3C-silicon carbide, Ga_Si, charge -1, no free-carrier scattering, 1e20 defects/cm³ | r²SCAN + T-matrix and Boltzmann transport (remark: this method missed its lab check on dopants that give free carriers; the defect's scattering is probably a little low) | mean phonon-defect scattering rate at 2 THz (force-constant perturbation only) 0.0091 ns⁻¹ | mean phonon-defect scattering rate at 3 THz (force-constant perturbation only) 0.047 ns⁻¹ | mean phonon-defect scattering rate at 4 THz (force-constant perturbation only) 0.19 ns⁻¹ | mean phonon-defect scattering rate at 6 THz (force-constant perturbation only) 2.4 ns⁻¹ | mean phonon-defect scattering rate at 8 THz (force-constant perturbation only) 26 ns⁻¹ | mean phonon-defect scattering rate at 12 THz (force-constant perturbation only) 29 ns⁻¹
beta-gallium oxide, C_O, threefold (two tetrahedral Ga neighbors) O site, neutral, C relaxed off the site, 1e20 defects/cm³ | PBEsol (partly with r²SCAN force constants) + T-matrix and Boltzmann transport (remark: the same calculation in r2SCAN missed its lab check; the longest shear waves are probably too slow) | mean phonon-defect scattering rate at 1 THz (force-constant perturbation only) 0.26 ns⁻¹
zinc-blende GaP in F-43m, interstitial Zn, charge +2, no free-carrier scattering, 1e20 defects/cm³ | PBEsol (partly with r²SCAN force constants) + T-matrix and Boltzmann transport (remark: the same calculation in r2SCAN missed its lab check on dopants that give free carriers; the defect's scattering is probably a little low) | mean phonon-defect scattering rate at 0.5 THz (force-constant perturbation only) 0.0030 ns⁻¹ | mean phonon-defect scattering rate at 1 THz (force-constant perturbation only) 0.070 ns⁻¹ | mean phonon-defect scattering rate at 1.5 THz (force-constant perturbation only) 0.79 ns⁻¹ | mean phonon-defect scattering rate at 2 THz (force-constant perturbation only) 12 ns⁻¹ | mean phonon-defect scattering rate at 3 THz (force-constant perturbation only) 50 ns⁻¹
zinc-blende BP in F-43m, interstitial As, charge -1, no free-carrier scattering, 1e20 defects/cm³ | PBEsol (partly with r²SCAN force constants) + T-matrix and Boltzmann transport (remark: the same calculation in r2SCAN missed its lab check on dopants that give free carriers; from a small supercell, whose images affect the defect strongly) | mean phonon-defect scattering rate at 1.5 THz (force-constant perturbation only) 0.15 ns⁻¹ | mean phonon-defect scattering rate at 2 THz (force-constant perturbation only) 0.49 ns⁻¹ | mean phonon-defect scattering rate at 3 THz (force-constant perturbation only) 3.0 ns⁻¹ | mean phonon-defect scattering rate at 4 THz (force-constant perturbation only) 14 ns⁻¹ | mean phonon-defect scattering rate at 6 THz (force-constant perturbation only) 140 ns⁻¹ | mean phonon-defect scattering rate at 8 THz (force-constant perturbation only) 130 ns⁻¹
alpha-alumina, H_O, charge +1, no free-carrier scattering, 1e20 defects/cm³ | HSE06 (partly with r²SCAN force constants) + T-matrix and Boltzmann transport (remark: the same calculation in r2SCAN missed its lab check on dopants that give free carriers; the defect's scattering is probably a little low) | mean phonon-defect scattering rate at 2 THz (force-constant perturbation only) 0.28 ns⁻¹ | mean phonon-defect scattering rate at 3 THz (force-constant perturbation only) 1.6 ns⁻¹ | mean phonon-defect scattering rate at 4 THz (force-constant perturbation only) 5.7 ns⁻¹ | mean phonon-defect scattering rate at 6 THz (force-constant perturbation only) 68 ns⁻¹ | mean phonon-defect scattering rate at 8 THz (force-constant perturbation only) 78 ns⁻¹ | mean phonon-defect scattering rate at 12 THz (force-constant perturbation only) 83 ns⁻¹
germanium-I, O_Ge, charge -2, O relaxed off the site, like an interstitial beside a vacancy, no free-carrier scattering, 1e20 defects/cm³ | HSE06 (partly with r²SCAN force constants) + T-matrix and Boltzmann transport (remark: the same calculation in r2SCAN missed its lab check on dopants that give free carriers; rough, as its electronic state depends on the k-points; rough, as an atom is too loosely held to be harmonic; rough, as it relaxed to another structure than r2SCAN's; that move may be an artifact of one k-point) | mean phonon-defect scattering rate at 0.5 THz (force-constant perturbation only) 0.24 ns⁻¹ | mean phonon-defect scattering rate at 1 THz (force-constant perturbation only) 19 ns⁻¹ | mean phonon-defect scattering rate at 1.5 THz (force-constant perturbation only) 96 ns⁻¹ | mean phonon-defect scattering rate at 2 THz (force-constant perturbation only) 120 ns⁻¹ | mean phonon-defect scattering rate at 3 THz (force-constant perturbation only) 97 ns⁻¹ | mean phonon-defect scattering rate at 4 THz (force-constant perturbation only) 92 ns⁻¹
zinc blende boron nitride, P_B, charge +1, 1 unpaired electron, no free-carrier scattering, 1e20 defects/cm³ | PBEsol (partly with r²SCAN force constants) + T-matrix and Boltzmann transport (remark: the same calculation in r2SCAN missed its lab check on dopants that give free carriers; the defect's scattering is probably a little low; leaves out scattering by the defect's spin or reorientation) | mean phonon-defect scattering rate at 3 THz (force-constant perturbation only) 0.051 ns⁻¹ | mean phonon-defect scattering rate at 4 THz (force-constant perturbation only) 0.17 ns⁻¹ | mean phonon-defect scattering rate at 6 THz (force-constant perturbation only) 0.94 ns⁻¹ | mean phonon-defect scattering rate at 8 THz (force-constant perturbation only) 3.4 ns⁻¹ | mean phonon-defect scattering rate at 12 THz (force-constant perturbation only) 31 ns⁻¹ | mean phonon-defect scattering rate at 16 THz (force-constant perturbation only) 85 ns⁻¹
wurtzite gallium nitride in No. 186, F_N, neutral, F relaxed off the site, like an interstitial beside a vacancy, 1e20 defects/cm³ | PBEsol (partly with r²SCAN force constants) + T-matrix and Boltzmann transport (remark: the same calculation in r2SCAN missed its lab check) | mean phonon-defect scattering rate at 1 THz (force-constant perturbation only) 0.62 ns⁻¹ | mean phonon-defect scattering rate at 1.5 THz (force-constant perturbation only) 6.1 ns⁻¹ | mean phonon-defect scattering rate at 2 THz (force-constant perturbation only) 120 ns⁻¹ | mean phonon-defect scattering rate at 3 THz (force-constant perturbation only) 83 ns⁻¹ | mean phonon-defect scattering rate at 4 THz (force-constant perturbation only) 51 ns⁻¹ | mean phonon-defect scattering rate at 6 THz (force-constant perturbation only) 67 ns⁻¹
wurtzite beryllium oxide, Cl_O, charge +1, no free-carrier scattering, 1e20 defects/cm³ | r²SCAN + T-matrix and Boltzmann transport (remark: this method missed its lab check on dopants that give free carriers; the defect's scattering is probably a little low) | mean phonon-defect scattering rate at 3 THz (force-constant perturbation only) 0.15 ns⁻¹ | mean phonon-defect scattering rate at 4 THz (force-constant perturbation only) 0.54 ns⁻¹ | mean phonon-defect scattering rate at 6 THz (force-constant perturbation only) 3.5 ns⁻¹ | mean phonon-defect scattering rate at 8 THz (force-constant perturbation only) 21 ns⁻¹ | mean phonon-defect scattering rate at 12 THz (force-constant perturbation only) 62 ns⁻¹ | mean phonon-defect scattering rate at 16 THz (force-constant perturbation only) 66 ns⁻¹
cubic diamond (carbon), Br_C, charge +1, no free-carrier scattering, 1e20 defects/cm³ | r²SCAN + T-matrix and Boltzmann transport (remark: this method missed its lab check on dopants that give free carriers) | mean phonon-defect scattering rate at 4 THz (force-constant perturbation only) 1.6 ns⁻¹ | mean phonon-defect scattering rate at 6 THz (force-constant perturbation only) 10 ns⁻¹ | mean phonon-defect scattering rate at 8 THz (force-constant perturbation only) 49 ns⁻¹ | mean phonon-defect scattering rate at 12 THz (force-constant perturbation only) 260 ns⁻¹ | mean phonon-defect scattering rate at 16 THz (force-constant perturbation only) 140 ns⁻¹ | mean phonon-defect scattering rate at 24 THz (force-constant perturbation only) 120 ns⁻¹
diamond cubic silicon, Tl_Si, charge -1, no free-carrier scattering, 1e20 defects/cm³ | r²SCAN + T-matrix and Boltzmann transport (remark: this method missed its lab check on dopants that give free carriers) | mean phonon-defect scattering rate at 1 THz (force-constant perturbation only) 0.026 ns⁻¹ | mean phonon-defect scattering rate at 1.5 THz (force-constant perturbation only) 0.14 ns⁻¹ | mean phonon-defect scattering rate at 2 THz (force-constant perturbation only) 0.51 ns⁻¹ | mean phonon-defect scattering rate at 3 THz (force-constant perturbation only) 9.8 ns⁻¹ | mean phonon-defect scattering rate at 4 THz (force-constant perturbation only) 110 ns⁻¹ | mean phonon-defect scattering rate at 6 THz (force-constant perturbation only) 60 ns⁻¹
ZnInGaO4 (indium gallium zinc oxide) in No. 160, Al_In, ordered model, neutral, 1e20 defects/cm³ | PBEsol (partly with r²SCAN force constants) + T-matrix and Boltzmann transport (remark: the same calculation in r2SCAN missed its lab check; the real, disordered material conducts heat much less well) | mean phonon-defect scattering rate at 0.5 THz (force-constant perturbation only) 0.0043 ns⁻¹ | mean phonon-defect scattering rate at 1 THz (force-constant perturbation only) 0.064 ns⁻¹ | mean phonon-defect scattering rate at 1.5 THz (force-constant perturbation only) 0.32 ns⁻¹ | mean phonon-defect scattering rate at 2 THz (force-constant perturbation only) 0.95 ns⁻¹ | mean phonon-defect scattering rate at 3 THz (force-constant perturbation only) 11 ns⁻¹ | mean phonon-defect scattering rate at 4 THz (force-constant perturbation only) 15 ns⁻¹
zinc blende GeSi, Pt_Si, ordered model, neutral, 1e20 defects/cm³ | PBEsol (partly with r²SCAN force constants) + T-matrix and Boltzmann transport (remark: the same calculation in r2SCAN missed its lab check; rough, as its electronic state depends on the k-points; the real, disordered material conducts heat much less well; rough, as an atom is too loosely held to be harmonic; the force constants are rough) | mean phonon-defect scattering rate at 0.5 THz (force-constant perturbation only) 47 ns⁻¹ | mean phonon-defect scattering rate at 1 THz (force-constant perturbation only) 30 ns⁻¹ | mean phonon-defect scattering rate at 1.5 THz (force-constant perturbation only) 26 ns⁻¹ | mean phonon-defect scattering rate at 2 THz (force-constant perturbation only) 33 ns⁻¹ | mean phonon-defect scattering rate at 3 THz (force-constant perturbation only) 85 ns⁻¹ | mean phonon-defect scattering rate at 4 THz (force-constant perturbation only) 79 ns⁻¹
β-Si3N4 in P63/m, La on Si's site, charge -1, La relaxed off the site, like an interstitial beside a vacancy, no free-carrier scattering, 1e20 defects/cm³ | PBEsol (partly with r²SCAN force constants) + T-matrix and Boltzmann transport (remark: the same calculation in r2SCAN missed its lab check on dopants that give free carriers; the defect's scattering is probably a little low; this method makes the pure crystal's conductivity far too high) | mean phonon-defect scattering rate at 2 THz (force-constant perturbation only) 3.3 ns⁻¹ | mean phonon-defect scattering rate at 3 THz (force-constant perturbation only) 34 ns⁻¹ | mean phonon-defect scattering rate at 4 THz (force-constant perturbation only) 110 ns⁻¹ | mean phonon-defect scattering rate at 6 THz (force-constant perturbation only) 200 ns⁻¹ | mean phonon-defect scattering rate at 8 THz (force-constant perturbation only) 240 ns⁻¹ | mean phonon-defect scattering rate at 12 THz (force-constant perturbation only) 200 ns⁻¹
zinc blende indium phosphide, Li_i, charge +1, no free-carrier scattering, 1e20 defects/cm³ | r²SCAN + T-matrix and Boltzmann transport (remark: this method missed its lab check on dopants that give free carriers; the defect's scattering is probably a little low) | mean phonon-defect scattering rate at 0.5 THz (force-constant perturbation only) 0.011 ns⁻¹ | mean phonon-defect scattering rate at 1 THz (force-constant perturbation only) 0.32 ns⁻¹ | mean phonon-defect scattering rate at 1.5 THz (force-constant perturbation only) 4.1 ns⁻¹ | mean phonon-defect scattering rate at 2 THz (force-constant perturbation only) 31 ns⁻¹ | mean phonon-defect scattering rate at 3 THz (force-constant perturbation only) 42 ns⁻¹
wurtzite ZnO in P63mc, N on O's site, charge -1, no free-carrier scattering, 1e20 defects/cm³ | HSE06 (partly with r²SCAN force constants) + T-matrix and Boltzmann transport (remark: the same calculation in r2SCAN missed its lab check on dopants that give free carriers; the defect's scattering is probably a little low) | mean phonon-defect scattering rate at 1.5 THz (force-constant perturbation only) 0.24 ns⁻¹ | mean phonon-defect scattering rate at 2 THz (force-constant perturbation only) 0.68 ns⁻¹ | mean phonon-defect scattering rate at 3 THz (force-constant perturbation only) 10 ns⁻¹ | mean phonon-defect scattering rate at 4 THz (force-constant perturbation only) 8.7 ns⁻¹
cubic boron arsenide, Li_i, charge +1, no free-carrier scattering, 1e20 defects/cm³ | r²SCAN + T-matrix and Boltzmann transport (remark: this method missed its lab check on dopants that give free carriers) | mean phonon-defect scattering rate at 1.5 THz (force-constant perturbation only) 0.028 ns⁻¹ | mean phonon-defect scattering rate at 2 THz (force-constant perturbation only) 0.097 ns⁻¹ | mean phonon-defect scattering rate at 3 THz (force-constant perturbation only) 0.65 ns⁻¹ | mean phonon-defect scattering rate at 4 THz (force-constant perturbation only) 4.3 ns⁻¹ | mean phonon-defect scattering rate at 6 THz (force-constant perturbation only) 32 ns⁻¹ | mean phonon-defect scattering rate at 8 THz (force-constant perturbation only) 29 ns⁻¹
bixbyite indium oxide, Na_In, C2-symmetric In site, neutral, 1e20 defects/cm³ | r²SCAN + T-matrix and Boltzmann transport (remark: this method missed its lab check) | mean phonon-defect scattering rate at 0.5 THz (force-constant perturbation only) 0.11 ns⁻¹ | mean phonon-defect scattering rate at 1 THz (force-constant perturbation only) 1.8 ns⁻¹ | mean phonon-defect scattering rate at 1.5 THz (force-constant perturbation only) 12 ns⁻¹ | mean phonon-defect scattering rate at 2 THz (force-constant perturbation only) 51 ns⁻¹ | mean phonon-defect scattering rate at 3 THz (force-constant perturbation only) 100 ns⁻¹ | mean phonon-defect scattering rate at 4 THz (force-constant perturbation only) 97 ns⁻¹
wurtzite aluminum nitride in No. 186, K_Al, charge -2, no free-carrier scattering, 1e20 defects/cm³ | r²SCAN + T-matrix and Boltzmann transport (remark: this method missed its lab check on dopants that give free carriers; the defect's scattering is probably a little low) | mean phonon-defect scattering rate at 2 THz (force-constant perturbation only) 1.7 ns⁻¹ | mean phonon-defect scattering rate at 3 THz (force-constant perturbation only) 17 ns⁻¹ | mean phonon-defect scattering rate at 4 THz (force-constant perturbation only) 220 ns⁻¹ | mean phonon-defect scattering rate at 6 THz (force-constant perturbation only) 170 ns⁻¹ | mean phonon-defect scattering rate at 8 THz (force-constant perturbation only) 120 ns⁻¹ | mean phonon-defect scattering rate at 12 THz (force-constant perturbation only) 110 ns⁻¹
monoclinic hafnium oxide in No. 14, F_O, threefold O site, charge +1, no free-carrier scattering, 1e20 defects/cm³ | PBEsol (partly with r²SCAN force constants) + T-matrix and Boltzmann transport (remark: the same calculation in r2SCAN missed its lab check on dopants that give free carriers; the defect's scattering is probably a little low; the host's anharmonic force constants fit less well than usual) | mean phonon-defect scattering rate at 1.5 THz (force-constant perturbation only) 0.36 ns⁻¹ | mean phonon-defect scattering rate at 2 THz (force-constant perturbation only) 1.2 ns⁻¹ | mean phonon-defect scattering rate at 3 THz (force-constant perturbation only) 7.5 ns⁻¹ | mean phonon-defect scattering rate at 4 THz (force-constant perturbation only) 18 ns⁻¹ | mean phonon-defect scattering rate at 6 THz (force-constant perturbation only) 27 ns⁻¹ | mean phonon-defect scattering rate at 8 THz (force-constant perturbation only) 42 ns⁻¹
MgO (magnesium oxide) in No. 225, C_Mg, charge -2, 2 unpaired electrons, C relaxed off the site, like an interstitial beside a vacancy, no free-carrier scattering, 1e20 defects/cm³ | HSE06 (partly with r²SCAN force constants) + T-matrix and Boltzmann transport (remark: the same calculation in r2SCAN missed its lab check on dopants that give free carriers; the defect's scattering is probably a little low; leaves out scattering by the defect's spin or reorientation) | mean phonon-defect scattering rate at 2 THz (force-constant perturbation only) 29 ns⁻¹ | mean phonon-defect scattering rate at 3 THz (force-constant perturbation only) 400 ns⁻¹ | mean phonon-defect scattering rate at 4 THz (force-constant perturbation only) 220 ns⁻¹ | mean phonon-defect scattering rate at 6 THz (force-constant perturbation only) 290 ns⁻¹ | mean phonon-defect scattering rate at 8 THz (force-constant perturbation only) 260 ns⁻¹ | mean phonon-defect scattering rate at 12 THz (force-constant perturbation only) 270 ns⁻¹
zinc-blende GaAs in F-43m, O on As's site, charge -1, O relaxed off the site, no free-carrier scattering, 1e20 defects/cm³ | PBEsol (partly with r²SCAN force constants) + T-matrix and Boltzmann transport (remark: the same calculation in r2SCAN missed its lab check on dopants that give free carriers; the defect's scattering is probably a little low; from a small supercell, whose images affect the defect strongly; rough, as an atom is too loosely held to be harmonic) | mean phonon-defect scattering rate at 0.5 THz (force-constant perturbation only) 68 ns⁻¹ | mean phonon-defect scattering rate at 1 THz (force-constant perturbation only) 22 ns⁻¹ | mean phonon-defect scattering rate at 1.5 THz (force-constant perturbation only) 36 ns⁻¹ | mean phonon-defect scattering rate at 2 THz (force-constant perturbation only) 68 ns⁻¹ | mean phonon-defect scattering rate at 3 THz (force-constant perturbation only) 85 ns⁻¹ | mean phonon-defect scattering rate at 4 THz (force-constant perturbation only) 120 ns⁻¹